Calculated properties

Compound  Symmetry  System  Functional  Absolute Seebeck coefficient S(T = 900 K) at doping level N = 1e+18 cm⁻³ [uV/K]  Absolute Seebeck coefficient S(T = 900 K) at doping level N = 1e+19 cm⁻³ [uV/K]  Absolute Seebeck coefficient S(T = 900 K) at doping level N = 1e+20 cm⁻³ [uV/K]  Absolute Seebeck coefficient S(T = 900 K) at doping level N = 1e+21 cm⁻³ [uV/K]
Li$_{3}$PS$_{4}$  Pmn2$_{1}$, orthorhombic  holes in the valence band  r2SCAN with spin–orbit coupling  796  598  401  213